- Ba2NiAg3Si2 [P3m1, no. 156], at 6 GPa: PBEsol cell volume per atom 21 Å^3/atom
- SbGaBr6 [R-3, no. 148]: r2SCAN cell volume per atom 29 Å^3/atom
- HgZnSeTe [Pmm2, no. 25]: LDA cell volume per atom 28 Å^3/atom
- Ti4VIn3 [I4/mmm, no. 139], uniaxial strain ε = +3% along [100]: PBEsol cell volume per atom 18 Å^3/atom
- Ag2Sn3GeTe6 [C2/m, no. 12]: PET-OMAD-S (machine-learned potential) cell volume per atom 27 Å^3/atom
- Ta4Pt5Pd [P4/mmm], +4.5% uniaxial strain along [100]: PBEsol+SOC cell volume per atom 16 Å^3/atom
- InFeGaF6 [C2, no. 5]: PET-OMat-S (machine-learned potential) cell volume per atom 17 Å^3/atom
- C6F8O4 [P-1, no. 2]: rVV10 cell volume per atom 12 Å^3/atom